DFT results

We ran vdW-DF-cx on a neutral La monovacancy in ThCr2Si2-type LaCo₂P₂ in I4/mmm, No. 139 (supercell of 25 atoms) and found that its average DOS within approximately ±0.4 eV of the Fermi level is 0.796 states/eV per atom, its spin polarization near the Fermi level is 10.09 %, its total magnetization of the cell is 2.925 μB and its highest spin moment of any atom is 0.286 μB.

We ran RPBE on a neutral O monovacancy in CaPd₃O₄ in Pm3̄n, No. 223 (supercell of 32 atoms) and found that its average DOS within approximately ±0.4 eV of the Fermi level is 0.282 states/eV per atom.